The (110) surface plane of BaLaF5 [C2/c, no. 15] was studied in r2SCAN, where its surface formation energy equals 0.5 J m⁻².
Within r²SCAN+rVV10, the (010) surface plane of Rb2HfS3 [Pnma, no. 62] is found to have a surface formation energy of 0.3 J m⁻².
Within r²SCAN+rVV10, the (211) surface of CaSe [F-43m] is found to have a surface formation energy of 0.7 J m⁻².
The (311) surface plane of NbMo3 [Fm-3m, no. 225] was studied in r²SCAN+rVV10, where its surface formation energy equals 3.6 J m⁻².